First-principles data

At the ωB97M-V//ωB97X-D3(BJ) level, the vapor-phase conversion of InH(CH3)2 and SiH4 into InH2(CH3) and SiH3CH3 by exchange of ligands (remark: not checked against measurements) shows an activation enthalpy at 298 K (from separated reactants, singlet path) of 124.3 kJ/mol.
According to GGA-PBEsol, the band of the O-H stretch of OH bonded to three Al (one mode per cell) at the reacting site after the step O-H* + HfCl4 → O-HfCl3* + HCl on hydroxylated α-Al2O3(1-102) with terminal and bridging OH densities of 4.1 and 4.1 nm⁻² (1.2 nm² per periodic cell) (remark: not checked against measurements; the product may have lower forms; rough, from few k-points) has an infrared intensity (per cell, summed over both in-plane directions) of 79 km/mol.
At the r²SCAN level, interstitial C (C_i) diffusion in orthorhombic NiSi in Pnma, no. 62 (rate-limiting transition state for 3D diffusion, C with 3 Si and 3 Ni neighbors) shows a Bader charge of C of -2.09 e and a Bader volume of C of 11.2 Å³.
According to r2SCAN molecular dynamics, the recoil ejection of Si from the surface of Cl/SiO2(101) (α-cristobalite, Cl coverage 4.9 nm⁻²) (Si atom 3.37 Å below the topmost atom, with 4 Si-O bonds to the surface, recoil along the outward surface normal, 1.63 nm² cell, 0 K) (remark: not checked against measurements; it probably has to squeeze past another atom) has a threshold recoil energy (at which the Si leaves as SiCl2) of 27.1 eV.
At the r2SCAN+rVV10 level, the band of the skeletal bend at Y bonded to six O (mixed with the skeletal bend at Si bonded to three C and O; one mode per cell) at the reacting site after the step O-H* + SiMe3(NMe2) → O-SiMe3* + HNMe2 on hydroxylated bixbyite Y2O3(111) surface with 3.1 bridging OH/nm² (1.9 nm² per periodic cell) (remark: such values missed their lab check in r2SCAN+rVV10; the product may have lower forms; less sure, as it couples to atoms that were held) shows a harmonic wavenumber of 321 cm-1 and a harmonic wavenumber with D in place of H of 291 cm-1.
At the RPBE on r2SCAN geometries level, Ir diffusion by exchange with a vacancy in tetragonal Al3Nb in I4/mmm, no. 139 (Al-site substitutional–vacancy pair, vacancy also on the Al site) (remark: not checked against measurements; activation energies built on it missed their lab check) shows a migration barrier (within the (001) plane) of 1.73 eV, a upper bound on the migration barrier (in all three dimensions) of 1.83 eV and a top of the highest hop in which the guest moves (above the lowest guest-vacancy pair) of 1.73 eV.
At the r²SCAN level, substitutional Si (for Co) at the B20-CoSi/bcc-Ta (001)/(110) coincidence interface (area per antisite 1.15 nm², commensurate at 6:15 surface cells, twist angle of 1°, in-plane strains of 2.7% and -3.2% in Ta) (remark: not checked against measurements; an idealized interface, with no sites tried inside the Ta; r2SCAN probably overstates its magnetism; the host has moments that may be an artifact; the interface was relaxed in a higher electronic state; the conductor would break within itself first) shows a free-surface segregation energy from a substitutional site in bulk CoSi (negative if bound) (antisite atom on the CoSi fracture surface) of -2.14 eV.
According to ωB97M-V//ωB97X-D3(BJ), the gas-phase dissociative ionization e⁻ + Sc(allyl)3 → Sc(allyl)2⁺ + allyl + 2 e⁻ (remark: not checked against measurements) has a thermochemical threshold energy at 0 K of 8.23 eV.